First-principles data

orthorhombic Zn2SiO5 (Imm2) by HSE06 hybrid DFT → calculated band gap 4.46 eV
tetragonal Al4Fe3Mn (P4/mmm) by r2SCAN meta-GGA → calculated band gap 0.00 eV
orthorhombic AuCa (Cmcm) by r2SCAN meta-GGA → volume 25.2 Å³/atom
trigonal Ni2CaF6 (P-31m) by r2SCAN+U → bulk modulus 88 GPa
ZrTi2Ga4 (I4/mmm) by r2SCAN meta-GGA → density 6.68 g/cm³, energy above competing phases -6 meV/atom, cohesive energy 4.36 eV/atom, states at Fermi level 0.62 per eV per atom
orthorhombic IrCa2O5 (Pnma) by r2SCAN+rVV10 → formation energy -2.08 eV/atom
(111)-oriented cubic CoCs2F6 surface (Fm-3m), no spin by r2SCAN meta-GGA → work function 6.73 eV
orthorhombic NiTiAs (Pnma) by r2SCAN+rVV10 → density 7.46 g/cm³, energy above competing phases -47 meV/atom, cohesive energy 5.14 eV/atom, states at Fermi level 0.65 per eV per atom